Simulation summary

HSE06+SOC run on Na2O2 [No. 189], p-type carriers finished: S (300 K, doping 1e+18 cm⁻³) = 708 μV K⁻¹, S (300 K, doping 1e+19 cm⁻³) = 510 μV K⁻¹, S (300 K, doping 1e+20 cm⁻³) = 315 μV K⁻¹, S (300 K, doping 1e+21 cm⁻³) = 136 μV K⁻¹
r2SCAN run on V2Ba3Li2O7Cl4 [No. 12] (remark: without LO-TO splitting) finished: maximum zone-center phonon frequency (no LO-TO splitting) = 951 cm-1
r2SCAN+rVV10 run on defect chalcopyrite In2ZnSe4, at 600 K finished: phononic part of the thermal conductivity = 2.3 W/m·K, monoisotopic lattice thermal conductivity = 2.3 W/m·K, lattice thermal conductivity at a grain size of 100 nm = 1.6 W/m·K, thermal diffusivity α (lattice only) = 1.5 mm²/s, C_V/V = 1.53 MJ/(m³ K), specific-heat-weighted anharmonic phonon linewidth in percent of frequency = 2.3
r2SCAN run on Lu2CaO4 [No. 63] finished: ε(0) = 20.4
r2SCAN run on monazite-type VLaO4, at 600 K finished: median phonon MFP for thermal transport = 4.5 nm, median v_g of heat-carrying phonons = 2.2 km s⁻¹, median τ of heat-carrying phonons = 1.7 ps
r2SCAN+SOC run on AlGaCu2Te4 [No. 82] (remark: The undoped crystal's own electrons and holes change the coefficient by 10 μV/K or more up to 10¹⁸ per cm³ at 900 K, and the second set's often at heavier doping and lower temperature too. Those values hang on the gap, and on giving electrons and holes the same relaxation time. r2SCAN usually makes a gap too narrow. HSE06 gives these bands a gap of 1.39 eV) finished: S (undoped, 600 K) = -194 μV K⁻¹, S (undoped, 900 K) = -101 μV K⁻¹
r2SCAN run on HfW2O8 [P213] finished: mean atomic volume = 17.5 A^3/atom
r2SCAN run on MgZnSi2As4 [I-4] (remark: without LO-TO splitting) finished: maximum zone-center phonon frequency (no LO-TO splitting) = 392 cm-1
r2SCAN+rVV10 run on Ge3Te2Se [P-3m1] finished: E_form = -0.06 eV atom⁻¹
r2SCAN+SOC run on Ni2In-type CaH2 [P63/mmc], electrons (remark: The undoped crystal's own electrons and holes change the coefficient by 10 μV/K or more up to 10¹⁸ per cm³ at 900 K, and the second set's often at heavier doping and lower temperature too. Those values hang on the gap, and on giving electrons and holes the same relaxation time. r2SCAN usually makes a gap too narrow. HSE06 gives these bands a gap of 1.50 eV) finished: S (900 K, doping 1e+18 cm⁻³) = -658 μV K⁻¹, S (900 K, doping 1e+19 cm⁻³) = -477 μV K⁻¹, S (900 K, doping 1e+20 cm⁻³) = -283 μV K⁻¹, S (900 K, doping 1e+21 cm⁻³) = -114 μV K⁻¹
r2SCAN+SOC run on Sn2CsBr5 [No. 140], electron carriers finished: S (900 K, doping 1e+18 cm⁻³) = -609 μV K⁻¹, S (900 K, doping 1e+19 cm⁻³) = -411 μV K⁻¹, S (900 K, doping 1e+20 cm⁻³) = -221 μV K⁻¹, S (900 K, doping 1e+21 cm⁻³) = -103 μV K⁻¹
HSE06+SOC run on Cd4TeSeS2 [No. 121], electron carriers finished: S (900 K, doping 1e+18 cm⁻³) = -388 μV K⁻¹, S (900 K, doping 1e+19 cm⁻³) = -201 μV K⁻¹, S (900 K, doping 1e+20 cm⁻³) = -71 μV K⁻¹
r2SCAN run on AgAuS4 [P2/c] finished: vibrational free energy F_vib at T = 50 K = 37 meV/atom, vibrational free energy F_vib at T = 100 K = 32 meV/atom, vibrational free energy F_vib at T = 200 K = 12 meV/atom, vibrational free energy F_vib at T = 298 K = -18 meV/atom, vibrational free energy F_vib at T = 600 K = -150 meV/atom, vibrational free energy F_vib at T = 1000 K = -385 meV/atom
r2SCAN run on Y3PN5 [I4/mcm] finished: net spin moment = 0.08 μ_B/atom
r2SCAN+SOC run on CoTaGe [No. 62], p-type carriers (remark: The undoped crystal's own electrons and holes change the coefficient by 10 μV/K or more up to 10²¹ per cm³ at 300 K, up to 10²¹ at 600 K and up to 10²¹ at 900 K, and the second set's often at heavier doping and lower temperature too. Those values, of which some even have their sign reversed, hang on the overlap, and on giving electrons and holes the same relaxation time. HSE06 gives these bands no gap) finished: S (900 K, doping 1e+18 cm⁻³) = -13 μV K⁻¹, S (900 K, doping 1e+19 cm⁻³) = -13 μV K⁻¹, S (900 K, doping 1e+20 cm⁻³) = -11 μV K⁻¹, S (900 K, doping 1e+21 cm⁻³) = 9 μV K⁻¹
r2SCAN+U run on Co4SrO8 [No. 12] finished: vibrational free energy F_vib at T = 50 K = 80 meV/atom, vibrational free energy F_vib at T = 100 K = 79 meV/atom, vibrational free energy F_vib at T = 200 K = 73 meV/atom, vibrational free energy F_vib at T = 298 K = 61 meV/atom, vibrational free energy F_vib at T = 600 K = -9 meV/atom, vibrational free energy F_vib at T = 1000 K = -156 meV/atom
r2SCAN+U run on TiNiCa3O6 [No. 167] finished: Ca RMS displacement per axis at 0 K = 0.047 Å, Ni RMS displacement per axis at 0 K = 0.045 Å, Ti RMS displacement per axis at 0 K = 0.039 Å, O RMS displacement per axis at 0 K = 0.059 Å
r2SCAN run on AlB2-type HfB2 finished: ħω_p,a = 4.9 eV, ħω_p,c = 4.7 eV
HSE06+SOC run on Al2MgSe4 [No. 166], p-type carriers finished: S (300 K, doping 1e+18 cm⁻³) = 496 μV K⁻¹, S (300 K, doping 1e+19 cm⁻³) = 299 μV K⁻¹, S (300 K, doping 1e+20 cm⁻³) = 115 μV K⁻¹, S (300 K, doping 1e+21 cm⁻³) = 55 μV K⁻¹
HSE06+SOC run on Ag2MgGeO4 [I-4], holes finished: S (300 K, doping 1e+18 cm⁻³) = 761 μV K⁻¹, S (300 K, doping 1e+19 cm⁻³) = 563 μV K⁻¹, S (300 K, doping 1e+20 cm⁻³) = 365 μV K⁻¹, S (300 K, doping 1e+21 cm⁻³) = 172 μV K⁻¹
r2SCAN+SOC run on PtZrSi [No. 62], electron carriers (remark: The undoped crystal's own electrons and holes change the coefficient by 10 μV/K or more up to 10²⁰ per cm³ at 300 K, up to 10²⁰ at 600 K and up to 10²¹ at 900 K, and the second set's often at heavier doping and lower temperature too. Those values hang on the overlap, and on giving electrons and holes the same relaxation time. HSE06 gives these bands no gap) finished: S (300 K, doping 1e+18 cm⁻³) = -15 μV K⁻¹, S (300 K, doping 1e+19 cm⁻³) = -16 μV K⁻¹, S (300 K, doping 1e+20 cm⁻³) = -25 μV K⁻¹, S (300 K, doping 1e+21 cm⁻³) = -27 μV K⁻¹
HSE06+SOC run on YLaO3 [No. 11], p-type carriers finished: S (900 K, doping 1e+18 cm⁻³) = 822 μV K⁻¹, S (900 K, doping 1e+19 cm⁻³) = 623 μV K⁻¹, S (900 K, doping 1e+20 cm⁻³) = 425 μV K⁻¹, S (900 K, doping 1e+21 cm⁻³) = 227 μV K⁻¹
r2SCAN+SOC run on parakeldyshite (Na2ZrSi2O7) [P-1], electrons finished: maximum S²σ/τ at 300 K = 2.6 ×10¹⁰ W/(m K² s), maximum S²σ/τ at 600 K = 4.5 ×10¹⁰ W/(m K² s), maximum S²σ/τ at 900 K = 5.4 ×10¹⁰ W/(m K² s)
r2SCAN+SOC run on orthorhombic SrPbO3 [Pnma], holes (remark: The undoped crystal's own electrons and holes change the coefficient by 10 μV/K or more up to 10¹⁹ per cm³ at 900 K, and the second set's often at heavier doping and lower temperature too. Those values hang on the gap, and on giving electrons and holes the same relaxation time. r2SCAN usually makes a gap too narrow. HSE06 gives these bands a gap of 1.36 eV) finished: S (600 K, doping 1e+18 cm⁻³) = 758 μV K⁻¹, S (600 K, doping 1e+19 cm⁻³) = 560 μV K⁻¹, S (600 K, doping 1e+20 cm⁻³) = 362 μV K⁻¹, S (600 K, doping 1e+21 cm⁻³) = 173 μV K⁻¹